First-principles data

Task: estimate the r2SCAN result for monoclinic (P21/c) ZrO2 (clamped to the polar phase's (001) plane at -2% biaxial strain, in its own lowest orientation) (remark: not checked against measurements).
Answer: ΔE vs. polar Pca21 film -41.6 meV per formula unit

Q: What does RPBE-D3//r2SCAN+rVV10 give for SiMe2Cl2 adsorbed on β-Si3N4(0001) with 6.0 NH2 and 6.0 NH per nm² (molecular adsorption, coverage 0.67 nm⁻²) (remark: not checked against measurements)?
A: The Ead (negative values indicate attraction to the surface) is -0.48 eV.

Task: estimate the ωB97M-V//r2SCAN+rVV10 result for the reaction O-H* + Mo(cht)(CO)3 → O-Mo(CO)3(cht·H)* (Mo(cht)(CO)3 = tricarbonyl(cycloheptatriene)molybdenum) at a full inhibitor layer of butylphosphonic acid (bound by BuPO3H2 + OH* → PC4H10O3* + H2O; 3.4 per nm²), less one molecule per cell, on a-SiO2 (4.1 OH/nm²) (cell footprint 1.45 nm²) (remark: not checked against measurements; one patch of a glass that a learned potential made; the slab has a lower form).
Answer: transition-state energy referenced to the reactants at infinite separation 0.62 eV, barrier height measured from the adsorbed state 1.40 eV, ΔE‡ shift of the TS level by the inhibitor (inhibited − uninhibited, best site on each) 0.59 eV and reaction energy before product desorption, relative to the separated reactants 0.32 eV

Q: What does B2GP-PLYP-D3(BJ)//ωB97X-D3(BJ) give for gaseous Ru(CO)4(N2) (name: tetracarbonyl(dinitrogen)ruthenium) (remark: not checked against measurements)?
A: The first vertical ionization energy is 8.62 eV, the AIE is 7.70 eV, the adiabatic electron affinity (optimised anion fragmented but still loosely held together) is 1.71 eV and the VDE of the anionic complex of weakly interacting fragments is 3.09 eV.

Q: What does r2SCAN give for an O atom (bonded to 3 In and 1 Ga; to 3 In without the defect; 2.81 Å from the defect) at interstitial H (charge +1; as a hydroxyl; nearest metals In at 2.5 Å, In at 2.7 Å, In at 2.7 Å, Ga at 2.7 Å and Ga at 2.8 Å) in glassy InGaZnO4 (remark: such values missed their lab check; a learned potential made the glass)?
A: The NQCC C_Q for ¹⁷O is 3.04 MHz and the ηQ is 0.72.

Q: What does transition-state theory on r2SCAN+rVV10 (no better than guessing on published processes) give for the initial uptake of tricarbonyl(trimethylenemethane)ruthenium after the inhibitor butylphosphonic acid (100 Pa; a layer with a one-molecule gap in each cell wherever it stays) on TiN(111), with a full layer of O in the places of the next N, and H on one O in three versus amorphous SiO2 with 4.1 OH per nm² (precursor at 10 Pa) (remark: this method missed its lab check on sticking probabilities; first steps on ideal surfaces, not a film's selectivity; one patch of a glass that a learned potential made; the reference surface relaxed to a lower form; the slab has a lower form; this approach missed its lab check on selectivity; uptake on SiO2 may be too high; uptake on oxidised TiN is rough)?
A: The log10 of the uptake rate ratio, surface-oxidized TiN versus SiO2, 150 °C is 3.4 and the log10 of the uptake rate ratio, surface-oxidized TiN versus SiO2, 250 °C is 2.9.

Task: estimate the RPBE result for the (314) twin boundary in C11b-structured MoSi2 (remark: not checked against measurements).
Answer: grain boundary energy 1.888 J/m²

Task: estimate the HSE06 on r2SCAN+rVV10 geometries result for a 4-layer stack of BN in Ab Bc Ca Ab stacking (site letters run upward through the stack, cations lowercase and anions uppercase) (remark: not checked against measurements).
Answer: valence band maximum at the K point with respect to the top-surface vacuum level -6.280 eV, VBM weight on layer 1 from the bottom 100 %, VBM weight on layer 2 from the bottom 0.00 %, VBM weight on layer 3 from the bottom 0.00 %, VBM weight on layer 4 from the bottom 0.00 % and EC(M) − E_vac,top -0.855 eV

Task: estimate the r2SCAN result for a magnesium–hydrogen defect pair (Mg_Al–H_i) in alpha-Al2O3 [R-3c, no. 167] (charge 0, C1 symmetry, local vibrational mode: the 3rd highest of 3, a bend or wag of H across its bond to O).
Answer: harmonic wavenumber 1040 cm⁻¹ and harmonic vibrational frequency with ¹⁸O substituted for ¹⁶O at an O site 1.00 Å from the defect H atom 1035 cm⁻¹

Task: estimate the DD-PBE0 result for interstitial H in amorphous In-Ga-Zn oxide (In:Ga:Zn = 4:1:1) (mean over samples, Fermi level at the conduction band minimum, against ½H2) (remark: a learned potential made the glass; not checked against measurements).
Answer: site-minimum formation energy, charge +1 -1.13 eV and most-stable-site formation energy (charge -1, only hydridic H counted at -1) 0.41 eV

Task: estimate the HSE06 ΔSCF on r2SCAN+rVV10 geometries result for a C atom (in C7H11HfN; bonded to H, 2 C and Hf; one of 5 alike) of the adsorbed product of the step O-H* + O-Hf(C5H5)(NMe2)2* → (O)2Hf(C5H5)(NMe2)* + HNMe2 (earlier: HfCp(NMe2)3 binds at O-H and loses NMe2 as HNMe2) on hydroxylated monoclinic HfO2(-111) surface (2.3 terminal OH/nm², 2.3 bridging OH/nm²) (adsorbed at an areal density of 0.76/nm²) (remark: its lab check passed, but had no case like this; the product may have lower forms).
Answer: C 1s binding energy (referenced to the vacuum level of the adsorbate-free surface, calibrated to one measured line) 289.58 eV

Q: What does optB88-vdW//rev-vdW-DF2 give for splitting of chemisorbed SiHBr3 into adsorbed SiHBr2 and a bromine adatom on Si-terminated TaSi2(10-12) (remark: not checked against measurements)?
A: The ΔrE for separately adsorbed species is -1.04 eV.

Q: What does r2SCAN+rVV10 give for (tert-butylimido)tris(dimethylamido)tantalum adsorbed on a full inhibitor layer of (dimethylamino)trimethylsilane (bound by SiMe3(NMe2) → SiC5H14N* + ½ H2; 2.0 per nm²) on bare W(110) surface (cell footprint 1.48 nm²)?
A: The shortest H···H distance between the molecule and an inhibitor is 2.17 Å, the precursor Ta height above the top non-hydrogen atom of the undisturbed layer is 2.8 Å and the Bader charge of the adsorbate is 0.00 e.

Q: What does r2SCAN+rVV10 give for the reaction Ga(CH3)3(g) + H* → Ga(CH3)2* + CH4(g) (exchange with a surface group; the molecule's C atom bonds to the surface group's H atom, and the rest of the molecule stays on the surface) at a surface N atom on hydrogen-covered GaN(000-1) (H-covered to 0.75 monolayer, 1.05 nm² periodic surface cell)?
A: The zero-point energy correction to the activation energy from the adsorbed state is -0.15 eV, the ZPE(TS) − ZPE(separated reactants) is -0.07 eV, the ZPE contribution to the adsorption energy of the precursor state before reaction is 0.08 eV and the ZPE correction to the reaction energy, separated reactants → separated products is 0.00 eV.

Q: What does r2SCAN give for a Zn atom (bonded to 5 O; 2.60 Å from the defect) at an O vacancy holding two H (charge 0; as two H on metals; the missing O was bonded to 1 In, 1 Ga and 2 Zn; nearest metals Ga at 1.9 Å, Zn at 2.1 Å, Zn at 2.1 Å, In at 2.4 Å and Zn at 3.3 Å) in amorphous 2:1:3 indium-gallium-zinc oxide (remark: not checked against measurements; a learned potential made the glass; with the core hole its sign may differ)?
A: The initial-state Zn 1s core-level binding energy shift relative to the Zn average in the defect-free film is 0.15 eV and the initial-state Zn 1s core-level binding energy shift relative to the same atom in the defect-free structure is -0.06 eV.

Q: What does r2SCAN+rVV10//rev-vdW-DF2 give for CH3CH2CHC adspecies on the Al termination of RuAl(100) (remark: the same calculation in rev-vdW-DF2 missed its lab check)?
A: The ΔE_form (ref. CH4(g) and H2(g)) is 4.58 eV.